DFT results

Crystal  Theory  Valence band step from the substrate to the film [eV]  Conduction band step from the substrate to the film [eV]
cubic BaTe(100)/cubic SrTiO3(100) stack  r2SCAN+rVV10 with HSE06 band edges  2.61  1.32